{"formula": "monoclinic Cu4AlGaS6", "sg": "Cm", "case": "(001) biaxial strain, ε∥ = +2.4%, ε⊥ = 0", "xc": "r2SCAN", "DOS within ~0.4 eV of EF [states/eV per atom]": 0.552, "E(ε) − E(0) [meV atom⁻¹]": 12.32, "mean in-plane stress (negative in compression) [GPa]": 4.286}
{"formula": "Zr4TiVN6", "sg": "P3m1", "xc": "HSE06", "DOS within ~0.4 eV of EF [states/eV per atom]": 0.353}
{"formula": "BeCdSn2Sb3As", "sg": "Cm", "xc": "r2SCAN", "DOS within ~0.4 eV of EF [states/eV per atom]": 0.084, "highest Γ-point phonon frequency of the simulation cell [cm-1]": 473.8, "E_mix (ref. BeCdSn2As4 and BeCdSn2Sb4, both I-42m) [meV atom⁻¹]": 10.95}
{"formula": "monoclinic HfZr3SeTe7", "sg": "Pm", "xc": "LDA", "DOS within ~0.4 eV of EF [states/eV per atom]": 0.305}
{"formula": "tetragonal ScRu2Si2", "sg": "I4/mmm", "xc": "LDA", "DOS within ~0.4 eV of EF [states/eV per atom]": 0.508}
{"formula": "trigonal HfSn4Se9Te", "sg": "P3m1", "case": "fixed HfPt4Se9Te cell", "xc": "r2SCAN", "DOS within ~0.4 eV of EF [states/eV per atom]": 0.102}
{"formula": "Zr2CrMn2Fe", "sg": "C2/m", "xc": "PBEsol+SOC", "remark": "doubtful", "DOS within ~0.4 eV of EF [states/eV per atom]": 1.016, "highest spin moment of any atom [Bohr magnetons]": 1.988, "max. abs. orbital moment on a single atom [Bohr magnetons]": 0.038}
{"formula": "In3Ga3As2Bi4", "sg": "Pmm2", "xc": "LDA", "DOS within ~0.4 eV of EF [states/eV per atom]": 0.144}
{"formula": "monoclinic Ti4As4Te3Se", "sg": "C2", "xc": "LDA", "DOS within ~0.4 eV of EF [states/eV per atom]": 0.245}
{"formula": "orthorhombic SnSi4Ge3C2", "sg": "Imm2", "xc": "PBEsol", "DOS within ~0.4 eV of EF [states/eV per atom]": 0.168, "highest Γ-point phonon frequency of the simulation cell [cm-1]": 707.2, "E_mix (ref. SnSi4Ge5 and SnSi4C5, both Imm2) [meV atom⁻¹]": 254.8}
{"formula": "monoclinic MnVCo6In4", "sg": "C2/m", "xc": "GAM", "remark": "doubtful", "DOS within ~0.4 eV of EF [states/eV per atom]": 1.109, "spin polarization near the Fermi level [%]": -52.98, "highest spin moment of any atom [Bohr magnetons]": 3.699}
{"formula": "SrSb2", "sg": "P21/m", "xc": "AM05", "DOS within ~0.4 eV of EF [states/eV per atom]": 0.317}
{"formula": "orthorhombic MoMnIrSi", "sg": "Imm2", "xc": "r2SCAN+rVV10", "remark": "doubtful", "DOS within ~0.4 eV of EF [states/eV per atom]": 0.307, "spin polarization near the Fermi level [%]": 51.34, "highest spin moment of any atom [Bohr magnetons]": 3.060}
{"formula": "rhombohedral Cr2MoMn", "sg": "R-3m", "xc": "SCAN+rVV10", "remark": "doubtful", "DOS within ~0.4 eV of EF [states/eV per atom]": 0.725, "spin polarization near the Fermi level [%]": 49.19, "highest spin moment of any atom [Bohr magnetons]": 3.042}
{"formula": "hexagonal MgCo6P4", "sg": "P-6m2", "xc": "vdW-DF3-opt2", "DOS within ~0.4 eV of EF [states/eV per atom]": 0.582}
{"formula": "monoclinic TaPt2S3Te3", "sg": "Cm", "xc": "rVV10", "DOS within ~0.4 eV of EF [states/eV per atom]": 0.470, "modulus of rigidity (Hill average) [GPa]": 19.65, "modulus of elasticity (Hill average) [GPa]": 51.28, "highest Γ-point phonon frequency of the simulation cell [cm-1]": 357.8, "Poisson's ratio (Voigt–Reuss–Hill average)": 0.305}
{"formula": "rhombohedral SrCaRh3Mg", "sg": "R3m", "xc": "HSE06", "remark": "doubtful: the average over energy may be far from the value at the Fermi level itself, and can even change the other way", "DOS within ~0.4 eV of EF [states/eV per atom]": 0.409}
{"formula": "trigonal Pb7Ge9", "sg": "P3m1", "case": "fixed Sn7Ge9 cell", "xc": "HISS+SOC", "DOS within ~0.4 eV of EF [states/eV per atom]": 0.143}
{"formula": "orthorhombic W2IrCu", "sg": "Fmmm", "xc": "TM", "DOS within ~0.4 eV of EF [states/eV per atom]": 0.914}
{"formula": "Pd8Si3Ge", "sg": "I4mm", "xc": "HISS", "DOS within ~0.4 eV of EF [states/eV per atom]": 0.115, "E_mix (ref. Pd2Si and Pd2Ge, both P4/nmm) [meV atom⁻¹]": 3.237}
{"formula": "hexagonal HfTa2Zr3N6", "sg": "P-6m2", "xc": "HSE06", "DOS within ~0.4 eV of EF [states/eV per atom]": 0.288}
{"formula": "orthorhombic LaYCu2In6", "sg": "Amm2", "xc": "BEEF-vdW", "DOS within ~0.4 eV of EF [states/eV per atom]": 0.367}
{"formula": "orthorhombic GaAl2NAs2", "sg": "Imm2", "xc": "PBEsol", "DOS within ~0.4 eV of EF [states/eV per atom]": 0.050}
{"formula": "monoclinic Cd3Pt6CoNi2", "sg": "C2/m", "xc": "HSE03", "DOS within ~0.4 eV of EF [states/eV per atom]": 0.305, "spin polarization near the Fermi level [%]": -16.61, "highest spin moment of any atom [Bohr magnetons]": 2.663}